1. Ba2TiSnO6 (space group Fm-3m): HSEsol (remark: doubtful: it includes the strain energy of another functional's geometry) ΔH_mix relative to BaTiO₃ (Pm3̄m) and BaSnO₃ (Pm3̄m) -8.161 meV/atom